{"formula": "Cd6Se2STe3", "sg": "P31m", "xc": "PET-OMat-S (machine-learned potential)", "polycrystalline transverse sound velocity [km/s]": 1.598, "Debye temperature (elastic) [K]": 167.8}
{"formula": "monoclinic Cd3 Mg3 Se1 Te5", "sg": "Cm", "xc": "PET-OMat-S (machine-learned potential)", "polycrystalline transverse sound velocity [km/s]": 1.682, "Debye temperature (elastic) [K]": 173.2}
{"formula": "monoclinic Cd7 S2 Se2 Te4 Zn1", "sg": "Pm", "xc": "PET-OMat-S (machine-learned potential)", "polycrystalline transverse sound velocity [km/s]": 1.701, "Debye temperature (elastic) [K]": 180.6}
{"formula": "orthorhombic Cd1 Hg1 Mg1 Te3", "sg": "C222", "xc": "PET-MAD-S 1.6+D3(BJ) (machine-learned potential)", "polycrystalline transverse sound velocity [km/s]": 1.384, "Debye temperature (elastic) [K]": 143.3}
{"formula": "monoclinic Co1 Cu1 Ni4", "sg": "Cm", "xc": "EAM (force field)", "polycrystalline transverse sound velocity [km/s]": 2.836, "Debye temperature (elastic) [K]": 422.0}
{"formula": "tetragonal ordered K1.5Na0.5Te", "sg": "P-4m2", "xc": "PBE", "polycrystalline transverse sound velocity [km/s]": 1.548, "Debye temperature (elastic) [K]": 147.4}
{"formula": "AlFeCoNi", "sg": "I4/mmm", "xc": "EAM (force field)", "polycrystalline transverse sound velocity [km/s]": 2.882, "Debye temperature (elastic) [K]": 417.3}
{"formula": "monoclinic Cd5 S4 Se2 Te2 Zn3", "sg": "Cm", "xc": "PET-MAD-S 1.6 (machine-learned potential)", "polycrystalline transverse sound velocity [km/s]": 1.921, "Debye temperature (elastic) [K]": 216.6}
{"formula": "Th4As3P", "sg": "Im-3m", "xc": "PBEsol", "polycrystalline transverse sound velocity [km/s]": 2.110, "Debye temperature (elastic) [K]": 247.2}
{"formula": "tetragonal As1 Lu2 O8 V1", "sg": "I-4m2", "xc": "PBEsol", "polycrystalline transverse sound velocity [km/s]": 2.999, "Debye temperature (elastic) [K]": 429.7}
{"formula": "Ga2Al2SbAs3", "sg": "R3m", "xc": "PET-MAD-S 1.6 (machine-learned potential)", "polycrystalline transverse sound velocity [km/s]": 2.839, "Debye temperature (elastic) [K]": 323.5}
{"formula": "cubic Ba1 Eu3 O4", "sg": "Pm-3m", "xc": "MACE-MPA-0 (machine-learned potential)", "polycrystalline transverse sound velocity [km/s]": 2.615, "Debye temperature (elastic) [K]": 328.4}
{"formula": "orthorhombic Mo3 V1", "sg": "Cmmm", "xc": "PBEsol", "polycrystalline transverse sound velocity [km/s]": 3.391, "Debye temperature (elastic) [K]": 460.6}
{"formula": "monoclinic In1 O6 Y3", "sg": "Pc", "xc": "MACE-MPA-0 (machine-learned potential)", "polycrystalline transverse sound velocity [km/s]": 3.175, "Debye temperature (elastic) [K]": 438.7}
{"formula": "triclinic Hg2 Mg5 S4 Se4 Zn1", "sg": "P1", "xc": "PET-OMat-S+D3(BJ) (machine-learned potential)", "polycrystalline transverse sound velocity [km/s]": 1.941, "Debye temperature (elastic) [K]": 224.3}
{"formula": "B4AlAs5", "sg": "Imm2", "xc": "PET-OMAD-S (machine-learned potential)", "polycrystalline transverse sound velocity [km/s]": 4.101, "Debye temperature (elastic) [K]": 544.7}